Calculated properties

Compound & Symmetry & System & Method & Remark & Result \\
\hline
one Al adatom on the S-terminated face of free-standing Janus WSSe monolayer (2H phase) & - & - & r2SCAN+rVV10+SOC & a shallow level, mostly set by the cell's size; depends on the cell's size; such values missed their lab check & (+/0) charge transition level above the VBM 1.15 eV; (+/0) charge transition level below the CBM 0.43 eV; CTL (+1/0) w.r.t. vacuum -4.27 eV \\
diamond (Fd-3m) with 1.56% of the C atoms replaced by Al (2.8×10²¹ cm⁻³) & - & periodically repeated neutral dopants, lattice constants fixed at the undoped r2SCAN values, no SOC & DFT (r2SCAN) & not checked against measurements; its carriers are neither clearly free nor bound; the valence band edge is ill-defined & computed center of gravity of the minority-spin in-gap impurity band relative to the valence-band maximum 0.21 eV; computed lower edge of the spin-down (minority) in-gap impurity band relative to E_V -0.04 eV; computed upper edge of the minority-spin impurity band in the gap, measured from the valence band maximum 0.60 eV; in-gap impurity band (IB) occupancy for minority spin 71 %; Al site-projected character of the minority-spin impurity band (IB) within the bandgap 13 %; degree of localisation of the minority-spin in-gap impurity band on the atoms neighbouring Al 33 % \\
NH₂* → NH* + H* on Rh(211) at a NH precoverage of 9.4 nm⁻² & - & periodic surface cell of 1.07 square nanometres & harmonic transition-state theory on RPBE//rev-vdW-DF2 & - & log10 k_fwd (s⁻¹) at 200 °C -3.8; log10 k_fwd (s⁻¹) at 300 °C -0.8; log10 k_fwd (s⁻¹) at 400 °C 1.2; lg(k_rev/s⁻¹) at 300 °C, site-normalised, unit coverages 6.0 \\
wurtzite AlN & P6₃mc, hexagonal & Cr_Al center, charge +2, spin 1/2, about Cs symmetry, nucleus: Al with 4 N at 1.87 to 1.97 Å, 3.16 Å from the atom with the most spin, mean of 2 alike & DD-PBE0 on HSE06 geometries & - & ²⁷Al quadrupolar coupling constant 8.01 MHz; local spin population from Voronoi analysis 0.005 electrons \\
elementary reaction CH₂NH₂* → CH₂* + NH₂* on the Sc–Si termination of ScSi(010) (indices for a cell with c < a < b) & - & - & RPBE//rev-vdW-DF2 & not checked against measurements & ΔE_rxn (species adsorbed separately) -0.46 eV \\
gas-phase proton-transfer reaction Zn(C₂H₅)(NH₂) + NH₃ → Zn(NH₂)₂ + C₂H₆ & - & - & ωB97M-V//ωB97X-D3(BJ) & - & enthalpy of reaction at 298 K -41.0 kJ mol⁻¹; molar Gibbs energy change on reaction at 100 °C and a pressure of 1 bar -36.7 kJ mol⁻¹; molar Gibbs energy change on reaction at 200 °C and a pressure of 1 bar -36.1 kJ mol⁻¹; molar Gibbs energy change on reaction at 300 °C and a pressure of 1 bar -35.6 kJ mol⁻¹; molar Gibbs energy change on reaction at 400 °C and a pressure of 1 bar -35.2 kJ mol⁻¹ \\
gas-phase dissociative attachment of an electron to Pd(O₂CH)₂ (ionic fragment: rearranged Pd(O₂CH)⁻, neutral fragment: O₂CH) & - & - & CCSD(T)//ωB97X-D3(BJ) & not checked against measurements & 0 K thermochemical threshold energy 2.11 eV \\
bare Ge(100), with buckled dimers (p(2×2)) & - & band of the Mo-O stretch of O bonded to Ge and Mo (one mode per cell) at the reacting site after the step MoO2Cl* → MoO2* + Cl* (earlier: MoO2Cl2 dissociates at its bond to Cl), 1.3 nm² cell & rev-vdW-DF2 & the product may have lower forms & harmonic vibrational wavenumber ν̃ 637 cm⁻¹ \\
trigonal Ta₂N & P3̄1m, trigonal & beryllium hopping between interstitial positions & DFT (r2SCAN) & - & Bader charge on Be at the saddle point 0.55 e; μ(Be) at the transition state 0 Bohr magnetons; transition-state relaxation volume 8.8 Å^3; d_min(Be-Ta) at the TS 2.04 Å \\
amorphous Ga-Zn oxide (Ga:Zn = 1:2) & - & Ga atom (bonded to 4 O; 2.59 Å from the defect) at interstitial H (charge +1; as a hydroxyl; nearest metals Zn at 2.3 Å, Zn at 2.5 Å, Ga at 2.6 Å, Zn at 2.8 Å and Zn at 2.9 Å) & DFT (r2SCAN) & not checked against measurements; a learned potential made the glass; without the cell's charged background, about 0.2 eV higher per unit of positive charge; with the core hole its sign may differ & Ga 1s binding energy shift without final-state effects, relative to the Ga average in the defect-free film 0.35 eV; initial-state Ga 1s core-level shift (CLS) from the same atom's binding energy in the pristine structure 0.41 eV \\
zinc-blende GaAs & F4̄3m, cubic & Asᵢ center, overall spin moment 1 μB when the defect charge is 0, 0 μB when it is -1, metastable arrangement when it is 0 & DFT (r2SCAN) & such values missed their lab check & photoluminescence linewidth at 0 K for recombination of a valence-band hole with the defect in charge state -1 0.10 eV \\
(0001)-oriented wurtzite-phase ZnO, surface-hydroxylated to 5.6 bridging OH groups/nm² & - & surface O atom (bonded to H and Zn, and to Hf of the adsorbate; donating an H bond to O; 0.6 Å above the adsorbate-free surface's top heavy atom) beside the adsorbed product of the step O-H* + Hf(NMe2)4 → O-Hf(NMe2)3* + HNMe2, at a coverage of 0.92/nm² & r2SCAN on r2SCAN+rVV10 geometries & the slab has an unscreened polarization field; the product may have lower forms & Bader charge on O in the ground state -1.33 e; Bader atomic charge q(O) in the core-hole final state, hole charge counted -0.83 e \\
α-quartz SiO₂ & P3₂21, trigonal & Hᵢ-Al_Si, ground-state configuration in each charge state & DD-r2SCAN & the supercell may bias an open shell's anisotropy; not checked against measurements & lowest of the three principal elastic dipole components, charge +1, Fermi level pinned to the VBM (positive = lattice dilation) -1.9 eV; elastic dipole tensor, middle principal component, q = +1, E_F at VBM, positive if the defect expands the lattice 3.2 eV; largest principal value of the elastic dipole tensor in charge state +1 with the Fermi level at the VBM (positive for lattice expansion) 4.6 eV \\
amorphous indium-zinc oxide (1:3 In:Zn) & - & Zn atom (bonded to 4 O; 1.51 Å from the defect) at an O vacancy (charge +2; the missing O was bonded to 4 Zn; nearest metals Zn at 1.5 Å, Zn at 1.9 Å, Zn at 2.8 Å, Zn at 2.9 Å and Zn at 3.0 Å) & DFT (r2SCAN) & not checked against measurements; a learned potential made the glass; includes a lasting rearrangement of the glass; without the cell's charged background, about 0.2 eV higher per unit of positive charge; with the core hole its sign may differ & Zn 1s binding energy shift without final-state effects, relative to the Zn average in the defect-free film 0.55 eV; initial-state Zn 1s core-level shift (CLS) from the same atom's binding energy in the pristine structure 0.44 eV \\
an O vacancy in amorphous In-Ga-Mg oxide (In:Ga:Mg = 1:1:1) & - & 24 sampled sites that can trap electrons, Fermi level at the conduction band minimum & DFT (r2SCAN) & a learned potential made the glass; not checked against measurements & fraction of sites where charge state 0 has the lowest formation energy 62 %; fraction of sites where charge state +2 has the lowest formation energy 38 % \\
CH₃CH₂CH₂CH₃* → CH₃CH₂CH₂CH₂* + H* on Si-terminated TiSi(210) (b < c < a) & - & - & r2SCAN+rVV10//rev-vdW-DF2 & not checked against measurements & ΔE_rxn (species adsorbed separately) 0.42 eV \\
SiH₃Cl* ⟶ SiH₃* + Cl* on a 9.2 nm⁻² Cl-precovered, Si-terminated TaSi₂(101̄2) surface & - & periodic surface cell of 1.53 square nanometres & rev-vdW-DF2 & the layer has a lower arrangement that the search missed; the barrier may be too high, as the path starts above the reactants' lowest state; the surface itself rearranges; counts from the reactant's rearranged layer; the top may be too high, as its layer is in a higher form than the reactant's; may include a further rebuilding of the surface; the layer is metastable & r(Si···Cl) of the scissile bond in the transition structure 2.59 Å; ν_imag of the transition state (magnitude, slab frozen) 83 cm⁻¹; net charge on the adsorbate at the saddle point (Bader partitioning) -0.25 e; zero-point energy correction to the forward activation energy 0.00 eV \\
(001)-oriented anatase TiO₂ after surface hydroxylation (4.7 × 10¹⁴ terminal OH groups/cm²) & - & N atom (in H3N2; bonded to H and N, and to Ti of the surface; accepting an H bond from O) of the adsorbed product of the step OH* + N2H4 → NHNH2* + H2O, at a coverage of 0.78/nm² & PBEsol ΔSCF on r2SCAN+rVV10 geometries & not checked against measurements; the real surface's full reconstruction is left out; the product may have lower forms & N 1s binding energy minus that of N bonded to 2 H and N in gaseous N₂H₄ -1.19 eV \\
reaction NbF₅* + Si* → NbF₄* + SiF* on Si-terminated NbSi₂(101̄2) precovered with 13.7 Si per nm² & - & periodic surface cell of 1.53 square nanometres & harmonic transition-state theory on rev-vdW-DF2 & this method missed its lab check on clean surfaces' barriers; a ligand has nearly left the adsorbed molecule; the surface itself rearranges; the layer has a lower arrangement that the search missed; may be too fast, as any rise to the separated fragments isn't counted & log10 of the forward rate constant in s⁻¹ at 200 °C, per site at unit coverages 7.0; log10 of the forward rate constant in s⁻¹ at 300 °C, per site at unit coverages 8.1; log10 of the forward rate constant in s⁻¹ at 400 °C, per site at unit coverages 8.8 \\
Si dangling bond (backed by three O) with added H near the interface of SiO2 on Si0.75Ge0.25(001) strained to Si & - & 3.6 angstroms inside the SiO₂ (amorphous) from interface 2 & HISS & one site in one model; a lower structure may be missing; the same calculation in HSE06 missed its lab check & E_bind of H (isolated-atom reference, positive = stable against loss of the atom), same charge 0 with and without the atom 4.30 eV; energy released on binding a free H atom when E_F lies at the top of the Si₀.₇₅Ge₀.₂₅ valence band 4.30 eV; H removal energy referenced to the free atom at E_F = (E_c + E_v)/2 of Si₀.₇₅Ge₀.₂₅ (positive if bound) 4.30 eV; E_b vs. free H atom (E_F = E_c of Si₀.₇₅Ge₀.₂₅, > 0 if bound) 4.30 eV \\
bare Mo(110) slab & - & surface Mo atom (bonded to 2 H and 10 Mo; 0.1 Å above the adsorbate-free surface's top heavy atom) beside reacted SiH3(NMe2) (split into C2H6NSi (on Mo) and 3 × H (on Mo)), at a coverage of 0.89/nm² & r2SCAN ΔSCF on r2SCAN+rVV10 geometries & its lab check passed, but had no case like this; other products may be lower & BE(Mo 3d5/2) relative to the Fermi edge with single-line experimental calibration 227.88 eV; Mo 3d5/2 chemical shift referenced to the substrate's own Mo 3d5/2 line -0.02 eV; initial-state term of ΔE_B(Mo 3d5/2) relative to the substrate line 0.17 eV; ΔBE_final(Mo 3d5/2) vs. substrate peak -0.19 eV \\
C vacancy with added H near the interface of SiO₂ on the polar faces of 4H-SiC & - & in the 4H-SiC, 3.8 Å away from interface 1 with SiO₂, Si face (0001) & DFT (r2SCAN) & one site in one model; not checked against measurements & ΔE_rxn of passivation by atom exchange with molecular H₂ (< 0 if exothermic, mid-gap Fermi level in 4H-SiC) -0.43 eV \\
gas-phase dissociative ionization e⁻ + Sn(tBu)(NMe2)2 → Sn(tBu)(NMe2) + NMe2⁺ (rearranged) + 2 e⁻ & - & - & PBE0-D3(BJ)//ωB97X-D3(BJ) & not checked against measurements & 0 K thermochemical threshold energy 7.06 eV \\
amorphous indium-gallium oxide (2:1 In:Ga) & - & O atom (bonded to 2 In and 2 Ga; 3.61 Å from the defect) at interstitial H (charge -1; as H on metal; nearest metals In at 1.9 Å, In at 2.0 Å, In at 2.3 Å, Ga at 3.2 Å and In at 3.3 Å) & DFT (r2SCAN) & not checked against measurements; a learned potential made the glass; usually not the lowest form at this charge; without the cell's charged background, about 0.2 eV higher per unit of positive charge; with the core hole its sign may differ & O 1s binding energy shift without final-state effects, relative to the O average in the defect-free film -0.38 eV; initial-state O 1s core-level shift (CLS) from the same atom's binding energy in the pristine structure -0.17 eV \\
HfO₂ (polar orthorhombic Pca2₁) doped with La on 6.25% of the cation sublattice and charge-balanced by vacancies on 1.56% of O sites & - & Hf₃₀La₂O₆₃ SQS supercell, one configuration, matched to the polar phase's (111) plane at +2% biaxial strain, own lowest-energy orientation & DFT (PBEsol) & not checked against measurements & short lattice constant of the pseudocubic cell 5.088 Å; intermediate pseudocubic lattice parameter 5.119 Å; longest cell edge in the pseudocubic setting 5.302 Å \\
excess boron atom in a-TiN & - & in one cell, at the highest saddle of the easiest endless path, with nearby atoms N 1.43, Ti 2.33, Ti 2.36, Ti 2.38, Ti 2.38, Ti 2.76, Ti 2.84 Å away, without zero-point energy & RPBE on rescaled r2SCAN geometries & not checked against measurements; the glass itself settled at a site, which makes this unsure; a most stable site has a host atom moved to another place, and a lower one may have been missed; an unconverged hop may be higher; for H in metallic glasses such barriers are mostly above the measured ones; a learned potential made the glass & energy barrier to diffusion E_diff 1.96 eV \\
initially bare GaN(10-10), after replacing 2 N by 3 O at 6.1 places per nm² & - & reaction 2 N(surface) + 3/2 O2(g) → 3 O(surface) + N2(g), 0.99 nm² cell & RPBE//r2SCAN+rVV10 & not checked against measurements & coverage-averaged reaction energy, 0 → this coverage -7.86 eV \\
Si-Ge bond breaking by HF(aq) in SiGe modeled as a Si(GeH₃)(SiH₃)(OH)-GeH₃ cluster & - & 3 extra explicit H2O, [etchant] = 1 M, associative alternative to the lowest pathway found & LC-ωPBE-D3(BJ)/SMD//B3LYP-D4 & this method missed its lab check; rough, as a constrained structure stands in for a saddle; ωB97M-V's barriers for Ge and SiGe are far above those from measured etch rates & effective activation Gibbs energy at 25 °C (maximum rise above the lowest preceding minimum, reactants included) 93.3 kJ mol⁻¹ \\
diffusion of W along the Cu(111)–β-Si₃N₄(0001) coincidence boundary & - & 9:1 supercell match, relative rotation 0°, with the strain (-0.3% and -0.3%) applied to Si₃N₄ & DFT (PBEsol) & the same calculation in r2SCAN missed its lab check; an idealized interface & W–V pair migration energy along [1̄01] (Cu sites) 1.43 eV; W–V pair migration energy along [12̄1] (Cu sites) 1.43 eV \\
(001)-oriented SnF₄ surface & - & reaction SnBr3* + F* + SiBr4(g) → SnBr4* + SiFBr3(g) at a top Sn atom (originally bonded to 6 F), in-plane supercell area: 1.65 nm2 & HSE06-D3(BJ)//r2SCAN+rVV10 & not checked against measurements; a state may be metastable & energy change on ligand uptake -0.58 eV \\
cubic ZrN & Fm3̄m, cubic & random distribution of W on the Zr sublattice, 24% of Zr sites, equivalent to 12.0 per 100 total lattice sites & r2SCAN on PBEsol geometries & - & approximate relative contribution of zirconium to the PDOS at E_F 48 %; approximate relative contribution of nitrogen to the PDOS at E_F 16 %; approximate relative contribution of tungsten to the PDOS at E_F 37 % \\
Ru(0001) with one hcp-bound O atom per four top-layer Ru atoms (2×2 periodicity) & - & Cl atom (in Cl3Si; bonded to Si, and to Ru of the surface; one of 4 alike) of the adsorbed product of the step Si2Cl6 → SiCl3* + SiCl3* (SiCl3 = trichlorosilyl), at a coverage of 0.99/nm² & r2SCAN on r2SCAN+rVV10 geometries & the product may have lower forms & Bader charge on Cl in the ground state -0.70 e; Bader atomic charge q(Cl) in the core-hole final state, hole charge counted -0.09 e; adsorbate's uptake of Bader electrons in response to core ionisation (overstates the charge transfer) 0.66; spread of initial-state Cl 2p3/2 binding-energy shifts over like sites (maximum minus minimum) 0.43 eV \\